the gas-phase dissociation C4H2⁺ → CHCC + CH⁺, parent molecule: butadiyne; ωB97M-V//ωB97X-D3(BJ) (remark: not checked against measurements); ΔE_diss(0 K): 9.44 eV
4H-SiC [P63mc], B on C's site next to interstitial O, 4H polytype, charge +2, spin 1/2, on the quasi-cubic site of C, about Cs symmetry, nucleus: Si with 3 C at 1.84 to 1.86 Å and 1 B at 1.96 Å, 1.96 Å from the atom with the most spin, mean of 2 alike; HSE (remark: the isotropic part lacks core polarization); ²⁹Si a_iso: -12.4 MHz; ²⁹Si dipolar hyperfine coupling T (A∥ = a_iso + 2T): -20.7 MHz
the reaction Ti(NH)I2* → Ti(HI)NI* on N/Ti-terminated TiN(100); RPBE//rev-vdW-DF2; barrier height from the adsorbed reactant to the transition state: 2.87 eV
unimolecular decomposition of the isolated, weakly bound C₂H₃Cl⁻ complex to CHCl⁻ and CH₂, parent molecule: chloroethylene; ωB97M-V//ωB97X-D3(BJ) (remark: not checked against measurements; the ion is at best metastable); ΔE_diss(0 K): 5.72 eV